First-principles data

Within DFT (r2SCAN), Tl2TiF6(10-10) surface in P-3m1 (terminated by Tl over F, from the bulk band edges) is found to have an electron affinity χ of 3.13 eV.

Within DFT (r2SCAN), PrSn2(110) surface in Cmmm (terminated by Sn over Sn and Pr) is found to have a vacuum work function of 4.22 eV.